DFT results

crystal & case & functional & remark & log10 of the site-normalised net rate (s⁻¹) at 250 °C, parallel reactions not considered & log10 of the site-normalised net rate (s⁻¹) at 400 °C, parallel reactions not considered & log10 of the site-normalised net rate (s⁻¹) at 550 °C, parallel reactions not considered \\
\hline
amorphous SiO2 surface bearing 4.1 OH groups per nm² & reaction [C4H9O3P]H* + MoF6 → [C4H9O3P]MoF5* + HF at a full inhibitor layer of butylphosphonic acid (bound by BuPO3H2 + OH* → PC4H10O3* + H2O; 3.4 per nm²), less one molecule per cell,, in-plane cell area 1.45 nm², pressure of the gas 10 Pa & transition-state theory on r2SCAN+rVV10 & not checked against measurements; a higher saddle may lie on the way; from a constrained structure, not a true saddle; one patch of a glass that a learned potential made; the products lie above the transition state; the separated products may be too high; the slab has a lower form; the top may be a constrained point on the way into the layer; with estimated vibrations & -0.1 & 0.1 & 0.0 \\